Calculated properties

hexagonal Bi$_2$Ta$_3$S$_6$ in P6$_3$/mcm | r2SCAN meta-GGA | Fermi-level density of states: 0.30 per eV per atom
rhombohedral Y$_8$Si$_3$SeS$_4$ in R$\bar{3}$m | r2SCAN meta-GGA | Fermi-level density of states: 0.22 per eV per atom
orthorhombic Sr$_5$Fe$_5$O$_{14}$ in Pmmm | r²SCAN+U | Fermi-level density of states: 0.072 per eV per atom
rhombohedral YMgPt$_4$Al$_2$ in R$\bar{3}$m | r2SCAN meta-GGA | Fermi-level density of states: 0.43 per eV per atom
tetragonal MnAu$_{14}$Al in P4/mmm | r2SCAN meta-GGA | Fermi-level density of states: 0.31 per eV per atom
CaNi2Al3 in P6/mmm | r2SCAN meta-GGA | Fermi-level density of states: 0.63 per eV per atom
tetragonal YSc$_4$Mg in P4/mmm | r2SCAN meta-GGA | Fermi-level density of states: 0.91 per eV per atom
Mg3Ga3Sn in Cmmm | r2SCAN meta-GGA | Fermi-level density of states: 0.30 per eV per atom
tetragonal Sc$_2$ZrGaO in P4/mmm | r2SCAN meta-GGA | Fermi-level density of states: 0.67 per eV per atom
orthorhombic La$_3$C$_2$Br$_3$ in C222$_1$ | r²SCAN+rVV10 | Fermi-level density of states: 0.12 per eV per atom
orthorhombic HfCuBi in Pmma | r²SCAN+rVV10 | Fermi-level density of states: 0.51 per eV per atom
orthorhombic CaY$_2$Pd$_3$Al$_3$ in Amm2 | r2SCAN meta-GGA | Fermi-level density of states: 0.58 per eV per atom
La6SbP2Se3 in C2/m | r²SCAN+rVV10 | Fermi-level density of states: 0.39 per eV per atom
monoclinic Pd$_4$Pt$_2$Cu$_3$ in C2/m | r2SCAN meta-GGA | Fermi-level density of states: 1.16 per eV per atom
CuGe2P3 in Imm2 | r2SCAN meta-GGA | Fermi-level density of states: 0.033 per eV per atom
cubic Y$_2$RuPd in Fm$\bar{3}$m | r2SCAN meta-GGA | Fermi-level density of states: 0.40 per eV per atom
monoclinic Ti$_3$Cr$_3$Si$_5$ in C2/m | r2SCAN meta-GGA | Fermi-level density of states: 0.53 per eV per atom
Zr2NiRh in Amm2 | r2SCAN meta-GGA | Fermi-level density of states: 0.76 per eV per atom
orthorhombic MgAgAl in Pnma | r2SCAN meta-GGA | Fermi-level density of states: 0.28 per eV per atom
Zr3Ru5Si2 in P4/mbm | r2SCAN meta-GGA | Fermi-level density of states: 0.19 per eV per atom
tetragonal CaMg$_8$Ni$_4$ in I4/mmm | r2SCAN meta-GGA | Fermi-level density of states: 0.46 per eV per atom
tetragonal Hf$_4$AlAs in I422 | r2SCAN meta-GGA | Fermi-level density of states: 0.33 per eV per atom
orthorhombic Y$_2$Mn$_3$Ge$_4$ in Cmce | r2SCAN meta-GGA | Fermi-level density of states: 0.37 per eV per atom
monoclinic La$_6$AgAu$_3$ in P2$_1$/m | r2SCAN meta-GGA | Fermi-level density of states: 0.83 per eV per atom
BaZn2Al4 in Cmmm | r2SCAN meta-GGA | Fermi-level density of states: 0.37 per eV per atom
orthorhombic FeNiIr in Imm2 | r2SCAN meta-GGA | Fermi-level density of states: 0.93 per eV per atom
orthorhombic Nd$_3$NiGa$_{10}$ in Pmmm | r2SCAN meta-GGA | Fermi-level density of states: 0.24 per eV per atom
orthorhombic SrFe$_5$P$_3$ in Cmcm | r2SCAN meta-GGA | Fermi-level density of states: 0.50 per eV per atom
monoclinic NpFe$_2$Ge$_2$ in C2/m | r2SCAN meta-GGA | Fermi-level density of states: 0.51 per eV per atom
cubic Ni$_2$InO$_4$ in Fd$\bar{3}$m | r²SCAN+U | Fermi-level density of states: 0.41 per eV per atom
Ti2MnPdPt2Al2 in P-4m2 | r2SCAN meta-GGA | Fermi-level density of states: 0.51 per eV per atom
cubic MgZrPtAu in F$\bar{4}$3m | r2SCAN meta-GGA | Fermi-level density of states: 0.52 per eV per atom